First-principles data

* C in Fd-3m: rVV10 bulk modulus 423 GPa; vs measured: bulk modulus 442 GPa (cubic, 298 K)
* Pb6OS5 in C2/m: SevenNet-0 (machine-learned potential) bulk modulus 38 GPa